{"formula": "Mg2Zn6SeS3Te4", "sg": "Fmm2", "xc": "r2SCAN", "CBM effective mass [m0]": 0.16}
{"formula": "tetragonal Sr2ZnO2I2", "sg": "No. 139", "xc": "r2SCAN+D3(BJ)", "CBM effective mass [m0]": 0.38}
{"formula": "trigonal Sr2MgS3", "sg": "No. 164", "xc": "LDA", "CBM effective mass [m0]": 0.39}
{"formula": "rhombohedral Cu2TeBr6", "sg": "No. 148", "case": "2D sheet, number of layers: 1", "xc": "LDA", "CBM effective mass [m0]": 0.40}
{"formula": "rhombohedral Ga2SnI6", "sg": "No. 146", "xc": "GLLB-SC", "remark": "doubtful", "CBM effective mass [m0]": 0.62}
{"formula": "trigonal Cs2AgCoCl6", "sg": "No. 164", "xc": "HSE06", "remark": "doubtful", "CBM effective mass [m0]": 2.37}
{"formula": "trigonal CdI2", "sg": "No. 164", "case": "2D sheet, 4-layer slab", "xc": "HSE03", "CBM effective mass [m0]": 0.46}
{"formula": "ZrPtSSe3", "sg": "Pm", "xc": "r2SCAN+D3(BJ)-ATM", "remark": "doubtful", "CBM effective mass [m0]": 0.48}
{"formula": "triclinic Fe4As3PSe4", "sg": "No. 1", "xc": "HSE06", "CBM effective mass [m0]": 4.22}
{"formula": "rhombohedral HfS2", "sg": "No. 166", "case": "2D sheet, 3-layer slab", "xc": "HSE06+D3", "CBM effective mass [m0]": 0.42}
{"formula": "trigonal RbMgRhCl6", "sg": "No. 149", "xc": "PBEsol", "remark": "doubtful", "CBM effective mass [m0]": 5.89}
{"formula": "monoclinic ordered FrAg2CuTe0.5S1.5", "sg": "No. 8", "xc": "PBEsol", "remark": "doubtful", "CBM effective mass [m0]": 0.45}
{"formula": "9R-BaGeO3", "sg": "No. 166", "xc": "LDA", "CBM effective mass [m0]": 0.33}
{"formula": "monoclinic Al6P5Sb", "sg": "No. 5", "xc": "PBEsol+D3(BJ)", "CBM effective mass [m0]": 0.29}
{"formula": "SnSi5N8", "sg": "Pm", "xc": "PBEsol", "CBM effective mass [m0]": 0.51}
{"formula": "Zn2Ge3O8", "sg": "C2/m", "xc": "r2SCAN", "CBM effective mass [m0]": 0.29}